CoPd in P-6m2, no. 187 by HSE06 hybrid DFT (remark: doubtful: the cells may be in different spin or electronic states, so their differences needn't come from the stated change) → density of states within about 0.2 eV of the Fermi level 0.428 states/eV per atom, spin polarisation near the Fermi level -51.00 %
Pb2SeTe in Pmmn, no. 59, (100) surface, d_slab = 4.4 Å by r2SCAN meta-GGA → electron affinity 3.35 eV
Ti5Mn4Fe in P4/mmm, no. 123 by GGA-PBEsol → volume 12.6 Å³/atom
Al2PAs in P-4m2, neutral P vacancy, 32-atom cell by mBJ → net spin moment of the cell 1 μB, largest spin moment on one atom 0.036 μB
BeZn7Te8 in Amm2, no. 38, Ga atom occupying a Zn lattice site (GaZn) (site 2 of 4), 1/14 substitution by TM (remark: doubtful: it includes the strain energy of another functional's geometry) → substitution energy 1.02 eV
HfZr2Ga2 in P4/mbm, (100) surface, 10.8 Å film by HSE06 hybrid DFT (remark: doubtful: it includes the strain energy of another functional's geometry) → surface energy 2.20 J/m2
CrRu3Al2 in Cmmm, no. 65 by WC (remark: doubtful: it includes the strain energy of another functional's geometry) → formation energy -0.46 eV/atom
LaPd4Al3 in C2/m, no. 12 by r2SCAN meta-GGA → reflectance at 589 nm 68.03 %, refractive index at 589 nm 1.248, extinction coefficient at 589 nm 3.249, refractive index at 193 nm 1.487, extinction coefficient at 193 nm 1.623
In2AlSb3 in Pmmn, (100) surface, 7.5 Å film by GGA-PBEsol → calculated band gap 0.00 eV
CaPdIn4 in P2_1/m, no. 11, neutral Pd monovacancy (VPd), relative to the pure elements, supercell of 24 atoms by PET-MAD-S 1.6 (machine-learned potential) → formation energy 1.60 eV
MgNiF5 in C2/c, no. 15, neutral O interstitial (O_i), 28-atom simulation cell by r2SCAN+rVV10 (remark: not the ground state) → net spin moment of the cell 4 μB, largest spin moment on one atom 0.929 μB
SrNi4P2 in Cmmm, no. 65, (110) surface, d_slab = 14.9 Å by GGA-PBEsol → surface energy 1.41 J/m2
AuCu3Sn4 in P-3m1, (10-10) surface, 3.6 Å film by r2SCAN meta-GGA (remark: doubtful) → density of states within about 0.2 eV of the Fermi level 0.434 states/eV per atom
cubic perovskite KTO, Li atom occupying a Ta lattice site (LiTa), 1/8 substitution by r2SCAN meta-GGA → substitution energy 13.72 eV
Ca2GaSi in Amm2, no. 38, (110) surface, d_slab = 8.9 Å by HSE06 hybrid DFT (remark: doubtful: it includes the strain energy of another functional's geometry) → surface energy 0.85 J/m2
M'-yttrium tantalate, Ca atom occupying a Ta lattice site (CaTa), 1/4 substitution by r2SCAN meta-GGA → net spin moment of the cell 3 μB
Hf2Ge in I4/mcm, no. 140, Y atom occupying a Hf lattice site (YHf), 1/16 substitution by HSE06 hybrid DFT → density of states within about 0.4 eV of the Fermi level 0.351 states/eV per atom
Mg3HgS4 in Cmmm, no. 65, As atom occupying a S lattice site (AsS) (next to 2 Hg and 4 Mg), 1/16 substitution by r2SCAN+D4 (remark: doubtful: the moment doesn't fit the electron count, so bands are partly filled on this k-mesh) → calculated widest gap near the Fermi level 0.468 eV, calculated gap between filled and empty levels 0.000 eV
CsMgH3 in R-3m, no. 166, O atom occupying a H lattice site (OH) (site 1 of 2), x_O = 11.1% by vdW-DF-C09 (remark: doubtful: the run may have ended in a false, metastable or unconverged electronic or spin state) → net spin moment of the cell 0.044 μB, largest spin moment on one atom 0.155 μB
Ga4AsBi3 in P-43m by r2SCAN meta-GGA → density of states within about 0.4 eV of the Fermi level 0.061 states/eV per atom
Pb4SnSe2Te3 in C2/m, no. 12, (010) surface, d_slab = 6.7 Å by r2SCAN meta-GGA → mean distance to the nearest neighbour 2.929 Å, distance between the film's outermost nuclei 4.631 Å, shortest distance between two atoms 2.667 Å
La3YCu4S4Te4 in P1 by HSE06 hybrid DFT → density 6.265 g/cm³, mean distance to the nearest neighbour 2.530 Å, lattice constant a 6.474 Å, lattice constant b 7.476 Å, lattice constant c 7.684 Å, mean distance from Y to its 4 nearest neighbours 2.823 Å
CrPdAs in Pnma, no. 62, (001) surface, d_slab = 7.5 Å by HSE06 hybrid DFT → calculated band gap 0.00 eV
HfCuGe2 in P4/nmm, no. 129, (100) surface, d_slab = 3.8 Å by HISS+SOC (remark: doubtful: it includes the strain energy of another functional's geometry) → surface energy 1.50 J/m2